Simulation summary

optB88-vdW gives a neutral W vacancy in TaWS2Se2 in R3m (24-atom cell) a density of states within about 0.4 eV of the Fermi level of 0.641 states/eV per atom.
HISS gives Fe₂CoPtB₂ in Fmm2, orthorhombic (remark: doubtful: the run may have ended in a false, metastable or unconverged electronic or spin state) a net moment of 1.15 μB per atom.
AM05 predicts that a neutral carbon interstitial in Sc₃CoAl₃Sn₂ in P31m, trigonal (27-atom host supercell) has a density of states within about 0.4 eV of the Fermi level of 0.461 states/eV per atom.
PBEsol predicts that the neutral calcium self-interstitial in Ca₆VO₈ in I4/mmm, tetragonal (30-atom host supercell) has a spin polarisation near the Fermi level of 99.47 %, a net spin moment of the cell of 4 μB and a largest spin moment on one atom of 1.611 μB.
r2SCAN+SOC predicts that Rb₃KThSe₄ in P1, triclinic (remark: doubtful: it includes the strain energy of another functional's geometry) has an energy of mixing from K4ThSe4 and Rb4ThSe4 in the C2/m structure of 2.032 meV/atom.
OFR2 gives a palladium atom occupying a rhodium lattice site (next to 1 Co and 6 La) in La₆Rh₂CoPt in R3, rhombohedral (1 in every 8 substituted) (remark: doubtful: it includes the strain energy of another functional's geometry) a substitution energy of 0.13 eV.
r2SCAN+D3(BJ)-ATM predicts that SrCu₃Ge₂ in C2/m, monoclinic (remark: doubtful: it includes the strain energy of another functional's geometry) has an energy of formation of -0.29 eV per atom.
BEEF-vdW gives the (100) surface of CoCu2Al4 in C2/m (12.5 Å film) a work function of 4.32 eV.
HSE06 gives the CaMoO₄ (110) surface in I4₁/amd, tetragonal (thickness t = 5.2 Å) an electron affinity of 3.06 eV.
HISS gives a tin atom occupying a germanium lattice site (4-fold site) in Y₂Co₄GaGe₃ in C222, orthorhombic (1 in every 9 substituted) a density of states within about 0.4 eV of the Fermi level of 0.417 states/eV per atom.
BEEF-vdW gives a niobium atom occupying a vanadium lattice site in VMnCoSi in F4̄3m, cubic (1 in every 8 substituted) a density of states within about 0.4 eV of the Fermi level of 0.755 states/eV per atom, a spin polarisation near the Fermi level of 58.34 %, a net spin moment of the cell of 7.704 μB and a largest spin moment on one atom of 0.706 μB.
HSE06 gives the Ru₅Pt (112̄0) surface in P6̄m2, hexagonal (thickness t = 4.1 Å) a calculated band gap of 0.00 eV.
HSE03 predicts that a sheet of Hf2TaS3Te3 in Cm (1 layer) has a density of states within about 0.2 eV of the Fermi level of 0.375 states/eV per atom.
HSE06 predicts that YScN₂ in Cmmm, orthorhombic has a calculated widest gap near the Fermi level of 1.001 eV and a calculated gap between filled and empty levels of 1.001 eV.
HISS gives RbVOBr₄ in C2, monoclinic (remark: doubtful) a calculated widest gap near the Fermi level of 2.492 eV.
r2SCAN predicts that a neutral N vacancy (site 1 of 3) in GaAlBN3 in Cmc21 (24-atom cell) has a mean outward shift of the defect site's first shell of neighbours of 0.049 Å and a largest shift of a host atom of 0.264 Å.